First-principles data

Mg15MoSi16O48 (No. 8)
functional: DFT-r2SCAN
enthalpy of formation: -2.7 eV per atom